First-principles data

At the r²SCAN+D4 level, B16Se15S (space group Cm) shows a volumetric mass density of 4.46 g/cc and an energy relative to competing phases of 14 meV per atom.
According to DFT-r2SCAN, Tc$_{4}$Al$_{3}$ (space group No. 139) has an average formation energy E$_{f}$ for a vacancy set of 2.09 eV.
According to r²SCAN+U, scaled to measurement, CdZrTeO$_{6}$ (space group No. 149) has a Mn²⁺ emission energy (r2SCAN+U) of 2.33 eV.
At the DFT-r2SCAN level, chalcopyrite copper aluminum ditelluride shows a mean atomic volume of 27.4 Å3/atom.
According to r²SCAN+rVV10, Cu$_{2}$MgSiSe$_{4}$ (space group No. 31) has a calculated energy gap of 1.35 eV.
According to DFT-r2SCAN, the (0001) surface plane of rhombohedral erbium oxyfluoride (remark: 4f levels left out) has a VBM depth below vacuum of 6.84 eV.
At the DFT-r2SCAN level, the (21$\bar{3}$1) surface plane of Ti$_{13}$Co$_{8}$Al$_{9}$ (space group No. 160) shows a surface formation energy of 2.35 J m-2.
At the HSE06+D3 level, Bi$_{2}$Ge$_{2}$S$_{5}$ (space group No. 164) shows a calculated smallest direct band-gap energy E$_{g}$,dir of 0.85 eV, a calculated fundamental gap including spin–orbit effects of 0.46 eV, a volumetric mass density of 6.03 g/cc and an energy relative to competing phases of 87 meV per atom.
According to DFT-r2SCAN, Ir2Sn3 (space group P63/mmc) has a net spin moment of 0.00 μB/atom.
According to DFT-HSE06, Cu$_{2}$InBS$_{4}$ (space group No. 82) has a calculated energy gap of 2.45 eV.
According to DFT-HSE06, lead sesquioxide (space group No. 14) has a calculated energy gap of 2.02 eV.
According to r²SCAN+rVV10, BaPd$_{2}$Sb$_{2}$ (space group No. 139) has a mean atomic volume of 24.6 Å3/atom.